Computed values

Rh6Ga5Si (space group Immm, orthorhombic)
functional: DFT-r2SCAN
ΔEf: -0.71 eV/atom